Calculated properties

According to r²SCAN+SOC, a neutral missing Mo atom (v_Mo) (site 3 of 7) in W3Mo13 (Amm2, #38) (periodic cell with 32 atoms) (remark: doubtful) has a DOS near E_F (about ±0.4 eV) of 0.546 states/eV per atom.